First-principles data

α-quartz SiO2 (P3221), Ga on Si's site next to interstitial K, charge +1, spin 1/2, about C1 symmetry, nucleus: K with 8 O at 2.42 to 3.07 Å, part of the defect, 3.27 Å from the atom with the most spin; r2SCAN on HSE06 geometries (remark: HSE06, which gave the structure, may spread the hole too far); e²qQ/h of ³⁹K -5.64 MHz; site spin magnetisation (Voronoi-cell integration) -0.001 electrons
polar orthorhombic (Pca21) Hf0.25Zr0.75O2 with Si on 6.25% of the cation sites, stress-free, one quasi-random Zr23Hf7Si2O64 cell, lowest unconstrained path found for polarization reversal in 32 formula units; LDA (remark: not checked against measurements; a more distorted form of the stress-free polar phase is lower; the path passes a structure below both polar states); ΔEsw (switching barrier) 6.0 meV per formula unit
a single Ga adatom on bare θ-TaN(0001), ending in Ta; rev-vdW-DF2; shortest interatomic distance to Ta at the equilibrium adsorption site (lowest in energy) 2.70 Å; height above the topmost atom of the clean surface at the most stable adsorption site 2.07 Å; Bader charge at the lowest-energy site -0.25 e; adatom local spin magnetic moment, magnitude, by Hirshfeld analysis at the energetically most favourable site 0.00 μ_B
C occupying a subsurface interstitial site under ferromagnetic Co(0001), 2.1 C nm⁻², minimum-energy subsurface site no deeper than 2.15 Å; BEEF-vdW on rescaled rev-vdW-DF2 geometries (remark: the same calculation in rev-vdW-DF2 missed its lab check on pure metals); ΔE_abs of C vs. gas-phase CH4 − 2 H2 (negative = exothermic) 2.26 eV; energy relative to the adsorbed state C* 0.12 eV
Ge-Ge bond of the germanium cluster model Ge(GeH3)3-GeH3 undergoing oxidation by H2O2 plus HCl in aqueous solution, extra explicit H2O: 3, etchant: 1 M and preassociated, oxidation: single-step; ωB97M-V/SMD//B3LYP-D4 (remark: this method missed its lab check; probably too high, as this functional overestimates saddles with a long O-O bond; ωB97M-V's barriers for Ge and SiGe are far above those from measured etch rates); Gibbs energy of activation at 25 °C taken as the largest increase from the reactants or any preceding minimum 145.5 kJ mol⁻¹; log10 of the pseudo-first-order Eyring rate constant per bond in s⁻¹ at 25 °C and 1 mol/L preassociated etchant -12.7
splitting of CHCCHCH2CHC* into co-products CCHCH2CHC* and CH* on the (111) face of platinum; harmonic transition-state theory on RPBE//rev-vdW-DF2 (remark: the saddle has no imaginary mode on a rigid slab); log10(kf/s⁻¹) at 200 °C 2.8; log10(kf/s⁻¹) at 300 °C 4.6; log10(kf/s⁻¹) at 400 °C 5.9; log10 of the reverse rate coefficient in s⁻¹ per surface site at 300 °C, for unit coverages of the reacting species -2.7
GaN:Zn,Zr (8.33 and 8.33 cat%, respectively), layered hexagonal structure with the layers fixed flat, in-plane lattice fixed to that of wurtzite (0001) at 0% biaxial strain, one Ga40Zn4Zr4N48 special quasirandom structure; r2SCAN+rVV10 (remark: not checked against measurements); cell parameter a 3.224 Å; unit-cell dimension along the c axis 5.019 Å
fragmentation of adsorbed Al(CH3)F2 into AlF2 and CH3 adspecies on Al-terminated NiAl(100); harmonic transition-state theory on r2SCAN+rVV10//rev-vdW-DF2 (remark: the same calculation in rev-vdW-DF2 missed its lab check on barriers); log10(kf/s⁻¹) at 200 °C 5.2; log10(kf/s⁻¹) at 300 °C 6.5; log10(kf/s⁻¹) at 400 °C 7.3; log10 of the reverse rate coefficient in s⁻¹ per surface site at 300 °C, for unit coverages of the reacting species 8.3; common logarithm of the reaction probability per molecule striking the surface from the gas at 300 °C 0.0
Al3O3N glass, reaction Al-O + HBr → Al-Br + H-O of one molecule with one Al-O bond, one representative bond, length 1.84 Å, reacting Al center with 4 O and 1 N neighbors, departing O with 3 Al at 95° and 122° relative to the bond; r2SCAN on r2SCAN+rVV10 geometries (remark: the same calculation in r2SCAN+rVV10 missed its lab check on reaction energies; a learned potential made the glass; other bonds change too; the search is unsure in glasses with a metal; the attacked bond doesn't fully break); energy of the product minus that of the free molecule plus the empty glass 3.83 eV
zinc-blende SiGe (F-43m, No. 216), vanadium on the Si site, an ordered alloy, charge -1, spin 1, about Td symmetry, nucleus: Ge with 4 Si at 2.39 to 2.40 Å, 6.06 Å from the atom with the most spin, mean of 12 alike; PBEsol on HSE06 geometries (remark: the isotropic part lacks core polarization); ⁷³Ge isotropic HF parameter a 0.72 MHz; ⁷³Ge anisotropic hf coupling A_aniso (A∥ = A_iso + 2A_aniso) 0.09 MHz
beta-Ga2O3 (C2/m, No. 12), O vacancy adjacent to Ti on the Ga site, mean bond lengths 2.00 Å to the 6 O neighbours of the Ga site and 1.87 Å to the 3 Ga neighbours of the O site, net magnetization 1 μB at charge +2 and 0 μB at charge +1, metastable configuration of charge +2; HSE06 (remark: one charge is never the lowest (negative U); the pair isn't bound at some charges; the host also self-traps holes; such barriers missed their lab check, and real ones can be far lower); classical hole capture barrier at charge +1 from the configuration coordinate diagram 0.04 eV; Marcus barrier for hole capture in charge state +1 0.02 eV
single silver adatom at an A-type step, with its square microfacet, on Os(0001); transition-state theory on r2SCAN+rVV10 (remark: this method missed its lab check on barriers; only a scale, as the barrier is under 3 kT); per-path rate constant for adatom hopping on the terrace at 250 °C 1.3e+11 s⁻¹; per-path rate constant for adatom hopping on the terrace at 400 °C 2.1e+11 s⁻¹
rutile TiO2 (P42/mnm), Mg on Ti's site next to interstitial H, charge -1; r2SCAN (remark: such values missed their lab check, which had only other elements); Ti 2p EB(defective) − EB(pristine) in the initial-state picture for an atom 2.5 Å from the defect centre -0.18 eV; initial-state EB(defective) − EB(pristine) for Ti 2p, averaged over 2 atoms 2.9 Å from the defect center -0.16 eV; Ti 2p EB(defective) − EB(pristine) in the initial-state picture for an atom 3.8 Å from the defect centre -0.21 eV
Ru2Si (Pnma, No. 62), Ru vacancy adjacent to C in an interstitial position, vacancy on the 4c Ru site whose nearest neighbor is Si at 2.44 Å, in a hole beside the vacant site; PBEsol (remark: not checked against measurements; only metastable, as the same atoms are lower as a pair); ΔEf relative to the most stable C site (Ru-rich limit set by E_f = 0 for a native defect) 1.61 eV; ΔEf relative to the most stable C site (Si-rich limit set by E_f = 0 for a native defect) 0.93 eV; formation energy above that of the most favorable C site, for chemical potentials at the middle of their allowed range 1.27 eV
antiparallel bilayer of CdCl2 on SnSe2 with its upper layer shifted 1/6 of the cell's long diagonal from AbC CbA stacking, upper-case anion and lower-case cation sites, lettered from below, strained to a common lattice, AbC AcB located at 1/3; r2SCAN+rVV10 (remark: not checked against measurements); stacking energy ΔE_stack relative to the AbC AcB registry 40.61 meV per unit cell; interlayer distance between facing atomic planes 3.516 Å; change in electrostatic potential from the bottom vacuum to the top vacuum 43.6 mV
4H-SiC (P6_3mc, No. 186), W on the Si site, quasicubic Si position in the 4H lattice, charge q = +1, 1 unpaired e⁻, free-carrier scattering omitted, defects at 1E20/cm3, directional avg.; r2SCAN + T-matrix and Boltzmann transport (remark: this method missed its lab check on dopants that give free carriers; leaves out scattering by the defect's spin or reorientation; rough, as its electronic state depends on the k-points); LTC at room temperature with the defect modelled solely by its mass difference ΔM 142 W m-1 K-1
amorphous In-Ga-Zn oxide (In:Ga:Zn = 1:1:2), O atom (bonded to 3 In; to 2 In and 1 Zn without the defect; 3.77 Å from the defect) at an O vacancy (charge +2; the missing O was bonded to 1 Ga and 2 Zn; nearest metals Zn at 2.4 Å, Zn at 2.5 Å, Ga at 3.0 Å, Zn at 3.1 Å and Ga at 3.3 Å); r2SCAN (remark: not checked against measurements; a learned potential made the glass; without the cell's charged background, about 0.2 eV higher per unit of positive charge; with the core hole its sign may differ); O 1s binding energy shift in the initial-state approximation, relative to the O mean in the pristine film -0.32 eV; defect-induced initial-state shift in the O 1s binding energy of the same atom 0.45 eV
(100) HfF4, ligand transfer F* + Si(CH3)3(NMe2) → NMe2* + SiF(CH3)3, which hands NMe2 to a top Hf atom (originally bonded to 6 F), simulation cell with a 1.52 nm² cross-section parallel to the surface; ωB97M-V//r2SCAN+rVV10 (remark: r2SCAN+rVV10 missed its lab check on barriers; a lower path may exist); forward activation barrier starting from the adsorbed reactant 1.51 eV; saddle-point energy relative to the separated reactants -0.39 eV; reverse barrier height referenced to the adsorbed products 0.81 eV; maximum energy climb along the path through desorption, from any state to a later one 1.57 eV
amorphous In-Ga oxide (In:Ga = 1:5), O atom (bonded to 3 Ga; 3.22 Å from the defect) at an O vacancy (charge +2; the missing O was bonded to 3 Ga; nearest metals Ga at 1.6 Å, Ga at 2.4 Å, Ga at 3.1 Å, In at 3.3 Å and Ga at 3.6 Å); HSE06 on r2SCAN geometries (remark: such values missed their lab check; a learned potential made the glass; includes a lasting rearrangement of the glass); NQCC C_Q for ¹⁷O 5.22 MHz
bare monoclinic HfO2(001), surface Hf atom (bonded to 7 O; 1.2 Å below the adsorbate-free surface's top heavy atom) beside reacted F2 (split into 2 × F (on Hf)), coverage 0.95 per nm²; r2SCAN on r2SCAN+rVV10 geometries (remark: the surface is metastable, as it has a lower form; other products may be lower); Hf Bader charge (ground state) 2.62 e; final-state Bader charge of Hf, including the core-hole charge 2.76 e
amorphous In-Ga-Zn-O (In:Ga:Zn = 1:4:1), Ga atom (bonded to 5 O; 3.86 Å from the defect) at an O vacancy holding one H (charge +1; as H on metal; the missing O was bonded to 1 In and 3 Ga; nearest metals Ga at 1.9 Å, Ga at 2.1 Å, Ga at 2.5 Å, In at 2.5 Å and Ga at 3.2 Å); HSE06 on r2SCAN geometries (remark: such values missed their lab check; a learned potential made the glass); ⁷¹Ga QCC (C_Q) -18.8 MHz
bimolecular gas-phase exchange Ti(CH3)2I2 + Al(CH3)3 → Ti(CH3)3I + Al(CH3)2I; PBE0-D3(BJ)//ωB97X-D3(BJ) (remark: not checked against measurements; the saddle lies below the separated products; a lower saddle may exist; part of the path wasn't followed, so the barrier may be higher); activation enthalpy ΔH‡ at 298 K relative to separated reactants (singlet pathway) 12.0 kJ mol⁻¹
gas-phase ion-pair formation e⁻ + Zr(tBu)(OMe)3 → Zr(tBu)(OMe)2⁺ + OCH3⁻ + e⁻; PBE0-D3(BJ)//ωB97X-D3(BJ) (remark: not checked against measurements); thermodynamic threshold (T = 0 K) 8.87 eV
Ti(CH3)Cl3 + SiH3 → Ti(CH3)Cl2 + SiH3Cl reaction with all species adsorbed on Si/Ti-terminated Ti5Si3(0001); rev-vdW-DF2 (remark: this method puts whole depositions too far uphill; the program warned about an electronic state); reaction energy for separately adsorbed reactants and products -0.39 eV
gas-phase oxidative addition NbCp(CO)3 + SiH2Cl2 → Nb(SiH2Cl)CpCl(CO)3; r2SCAN-D4//ωB97X-D3(BJ) (remark: the same calculation in ωB97M-V missed its lab check on transition metals' reaction enthalpies); reaction enthalpy ΔHr (298 K) -81.4 kJ mol⁻¹
theta-Al2O3 (C2/m), Mg on Al's site next to N on O's site, charge +1, spin 1/2, on the O site with 3 Al at a mean 1.83 Å and the Al site with 6 O at a mean 1.93 Å, about C1 symmetry; PBEsol on HSE06 geometries; net spin magnetization summed over all Al sites 0.01 electrons; net spin magnetization summed over all Mg sites 0.01 electrons; net spin magnetization summed over all N sites 0.65 electrons; net spin magnetization summed over all O sites 0.33 electrons
amorphous Ga-Zn-O with Ga:Zn = 5:1, O atom (bonded to 2 Ga and 1 Zn; 3.83 Å from the defect) at interstitial H (charge +1; as a hydroxyl; nearest metals Ga at 2.4 Å, Ga at 2.4 Å, Ga at 2.8 Å, Ga at 3.0 Å and Ga at 3.1 Å); HSE06 on r2SCAN geometries (remark: such values missed their lab check; a learned potential made the glass); NQCC C_Q for ¹⁷O 5.46 MHz
W(110) (clean surface), C atom (bonded to H and 2 C, and to 3 W of the surface) of intact adsorbed Ru(EtCp)2, adsorption density 0.88 nm⁻²; PBEsol ΔSCF on r2SCAN+rVV10 geometries (remark: not checked against measurements; partly dissociated, with a bond stretched by over 18%); C 1s core-level shift (CLS), vacuum-aligned by adding the adsorbate-free surface's work function, referenced to C bonded to H, 2 C and Ru in an isolated Ru(EtCp)2 molecule (heavy-neighbour distances 1.43, 1.43 and 2.18 Å) -0.33 eV
ZrO2(001) (monoclinic, hydroxylated, bridging OH at 7.5 nm⁻²), C atom (in C9H21O3Ti; bonded to H, O and 2 C; one of 3 alike) of the adsorbed product of the step O-H* + Ti(OiPr)4 → O-Ti(OiPr)3* + iPrOH, adsorption density 0.93 nm⁻²; HSE06 ΔSCF on r2SCAN+rVV10 geometries (remark: its lab check passed, but had no case like this; the product may have lower forms); C 1s core-level binding energy (CLBE, from the surface's pre-adsorption vacuum level, aligned to one measured peak) 291.42 eV
Ta(110) (clean surface), S atom (bonded to H and C, and to 2 Ta of the surface) of intact adsorbed EtSH, adsorption density 0.81 nm⁻²; RPBE ΔSCF on r2SCAN+rVV10 geometries (remark: not checked against measurements; at best metastable, as a reacted form is lower); core-level S 2p3/2 binding-energy shift (relative to S bonded to H and C in gaseous EtSH, after adding the adsorbate-free surface's work function) -0.72 eV
clean Si(001)-2×1, band of the Ge-Si stretch of SiH3 bonded to Ge (one mode per cell) at the reacting site after the step SiH4(g) → SiH3* + H* (at neighbouring atoms of two dimers in one row (bare Si and bare Ge)), 2.4 nm² cell; rev-vdW-DF2 (remark: the product may have lower forms); d_avg of the bonds involved in the stretching mode 2.387 Å
a single Cu adatom on Al(111) with Cu in a quarter of its top layer; r2SCAN+rVV10 (remark: this method missed its lab check on metal adatoms; the adatom is partly embedded, or the surface buckles under it; the added element's arrangement is assumed); adatom binding energy relative to the free atom (negative = bound) -3.725 eV